Q: What does LAK on r²SCAN geometries give for a Ga atom (neighbours O at 1.84, 1.84, 1.84 and 1.90 Å; nearest metal Zn at 2.99 Å; 3.62 Å from the defect) at an O vacancy holding one H (charge 0; as H on metal; the missing O was bonded to 3 Ga; nearest metals Ga at 1.7 Å, Ga at 1.9 Å, Ga at 2.1 Å, Zn at 2.6 Å and Zn at 3.4 Å) in amorphous gallium zinc oxide with an atomic Ga:Zn ratio of 1:2 (remark: not checked against measurements; a learned potential made the glass; it may ionize in a larger cell; the isotropic part lacks core polarization; this form is never the stable one in HSE06)?
A: The isotropic component of the ⁶⁹Ga hyperfine coupling tensor is 70.6 MHz, the smallest-magnitude ⁶⁹Ga A-tensor principal value is 67.8 MHz, the intermediate-magnitude principal component of the gallium-69 hyperfine interaction is 67.9 MHz and the largest-magnitude principal value of the ⁶⁹Ga hyperfine tensor is 76.0 MHz.

Q: What does LAK on r²SCAN geometries give for a Ga atom (neighbours O at 1.82, 1.85 and 1.90 Å; nearest metal Ga at 3.11 Å; 1.86 Å from the defect) with the most spin in its sphere at an O vacancy (charge +1; the missing O was bonded to 1 Ga and 3 Zn; nearest metals Ga at 1.9 Å, Zn at 2.1 Å, Zn at 2.8 Å, Zn at 3.1 Å and Ga at 3.3 Å) in a-InGaZnO₄ cooled at a rate of 3 × 10¹² K/s (remark: not checked against measurements; a learned potential made the glass; it may ionize in a larger cell; the isotropic part lacks core polarization; this form is never the stable one in HSE06)?
A: The isotropic component of the ⁶⁹Ga hyperfine coupling tensor is 2287 MHz, the smallest-magnitude ⁶⁹Ga A-tensor principal value is 2210 MHz, the intermediate-magnitude principal component of the gallium-69 hyperfine interaction is 2212 MHz and the largest-magnitude principal value of the ⁶⁹Ga hyperfine tensor is 2439 MHz.

Q: What does r²SCAN give for a Ga atom (neighbours O at 1.81, 1.86 and 1.87 Å; H at 1.69 Å; nearest metal Ga at 2.84 Å; 1.69 Å from the defect) at an O vacancy holding one H (charge 0; as H on metal; the missing O was bonded to 2 Ga and 1 Zn; nearest metals Ga at 1.7 Å, Ga at 1.8 Å, Zn at 2.0 Å, Ga at 3.5 Å and Zn at 3.6 Å) in amorphous In-Ga-Zn oxide (In:Ga:Zn = 1:3:2) (remark: not checked against measurements; a learned potential made the glass; this method's Ga and In couplings were 30 to 70% too small in two measured radicals; the isotropic part lacks core polarization; this form is never the stable one in HSE06)?
A: The isotropic component of the ⁶⁹Ga hyperfine coupling tensor is -90.0 MHz, the smallest-magnitude ⁶⁹Ga A-tensor principal value is -69.0 MHz, the intermediate-magnitude principal component of the gallium-69 hyperfine interaction is -98.0 MHz and the largest-magnitude principal value of the ⁶⁹Ga hyperfine tensor is -104 MHz.

Task: estimate the LAK on r²SCAN geometries result for a Ga atom (neighbours O at 1.85, 1.86 and 1.87 Å; H at 1.70 Å; nearest metal Ga at 3.06 Å; 1.7 Å from the defect) at an O vacancy holding one H (charge 0; as H on metal; the missing O was bonded to 2 Ga and 1 Zn; nearest metals Ga at 1.8 Å, Ga at 2.0 Å, Zn at 2.4 Å, Ga at 3.6 Å and Ga at 3.7 Å) in amorphous gallium zinc oxide with an atomic Ga:Zn ratio of 1:1 (remark: not checked against measurements; a learned potential made the glass; the isotropic part lacks core polarization; this form is never the stable one in HSE06).
Answer: isotropic component of the ⁶⁹Ga hyperfine coupling tensor 339 MHz, smallest-magnitude ⁶⁹Ga A-tensor principal value 321 MHz, intermediate-magnitude principal component of the gallium-69 hyperfine interaction 321 MHz and largest-magnitude principal value of the ⁶⁹Ga hyperfine tensor 374 MHz

Q: What does LAK on r²SCAN geometries give for a Ga atom (neighbours O at 1.82, 1.84, 1.86 and 1.90 Å; nearest metal Zn at 2.82 Å; 3.23 Å from the defect) at an O vacancy (charge +1; the missing O was bonded to 2 Ga and 1 Zn; nearest metals Zn at 1.6 Å, Ga at 1.7 Å, Ga at 2.7 Å, Ga at 3.2 Å and Ga at 3.5 Å) in amorphous gallium zinc oxide with an atomic Ga:Zn ratio of 2:1 (remark: not checked against measurements; a learned potential made the glass; the isotropic part lacks core polarization; this form is never the stable one in HSE06)?
A: The isotropic component of the ⁶⁹Ga hyperfine coupling tensor is -31.9 MHz, the smallest-magnitude ⁶⁹Ga A-tensor principal value is -30.8 MHz, the intermediate-magnitude principal component of the gallium-69 hyperfine interaction is -31.6 MHz and the largest-magnitude principal value of the ⁶⁹Ga hyperfine tensor is -33.2 MHz.

Q: What does r²SCAN give for a Ga atom (neighbours O at 1.84, 1.91 and 1.96 Å; nearest metal Zn at 2.84 Å; 1.71 Å from the defect) with the most spin in its sphere at an O vacancy (charge +1; the missing O was bonded to 1 In and 2 Ga; nearest metals Ga at 1.7 Å, In at 2.7 Å, Ga at 2.9 Å, Ga at 3.0 Å and Zn at 3.1 Å) in a-InGaZnO (In:Ga:Zn = 1:2:1) (remark: not checked against measurements; a learned potential made the glass; this method's Ga and In couplings were 30 to 70% too small in two measured radicals; the isotropic part lacks core polarization; this form is never the stable one in HSE06)?
A: The isotropic component of the ⁶⁹Ga hyperfine coupling tensor is 3565 MHz, the smallest-magnitude ⁶⁹Ga A-tensor principal value is 3485 MHz, the intermediate-magnitude principal component of the gallium-69 hyperfine interaction is 3486 MHz and the largest-magnitude principal value of the ⁶⁹Ga hyperfine tensor is 3723 MHz.

Q: What does r²SCAN give for a Ga atom (neighbours O at 1.83, 1.88, 1.89 and 1.90 Å; nearest metal Zn at 2.94 Å; 2.71 Å from the defect) at interstitial H (charge 0; as H on metal; nearest metals Zn at 1.7 Å, Ga at 2.1 Å, Ga at 2.6 Å, Ga at 2.7 Å and Ga at 3.1 Å) in amorphous In-Ga-Zn oxide (In:Ga:Zn = 1:4:1) (remark: a learned potential made the glass; this method's Ga and In couplings were 30 to 70% too small in two measured radicals; the isotropic part lacks core polarization; this form is never the stable one in HSE06)?
A: The isotropic component of the ⁶⁹Ga hyperfine coupling tensor is -23.3 MHz, the smallest-magnitude ⁶⁹Ga A-tensor principal value is -22.7 MHz, the intermediate-magnitude principal component of the gallium-69 hyperfine interaction is -23.0 MHz and the largest-magnitude principal value of the ⁶⁹Ga hyperfine tensor is -24.0 MHz.

Q: What does HSE06 on r²SCAN geometries give for a Ga atom (neighbours O at 1.80, 1.83, 1.88 and 1.90 Å; nearest metal Ga at 3.06 Å; 4.47 Å from the defect) at an O vacancy (charge +1; the missing O was bonded to 3 Ga; nearest metals Ga at 1.7 Å, Ga at 1.7 Å, Ga at 1.9 Å, Ga at 3.2 Å and Zn at 3.3 Å) in amorphous gallium zinc oxide with an atomic Ga:Zn ratio of 5:1 (remark: not checked against measurements; a learned potential made the glass; this method's Ga and In couplings were 30 to 70% too small in two measured radicals; the isotropic part lacks core polarization; this form is never the stable one in HSE06)?
A: The isotropic component of the ⁶⁹Ga hyperfine coupling tensor is 168 MHz, the smallest-magnitude ⁶⁹Ga A-tensor principal value is 160 MHz, the intermediate-magnitude principal component of the gallium-69 hyperfine interaction is 160 MHz and the largest-magnitude principal value of the ⁶⁹Ga hyperfine tensor is 183 MHz.